RPBE predicts that a sheet of Pb4S3O (remark: doubtful: the cell and its end members may not have kept one structure) has an alloy formation energy referenced to the corresponding PbO and PbS sheets of 92.71 meV/atom.
RPBE predicts that a 2D sheet of O1 Pb2 S1 (remark: doubtful: the cell and its end members may not have kept one structure) has an alloy formation energy referenced to the corresponding PbO and PbS sheets of 251.9 meV/atom.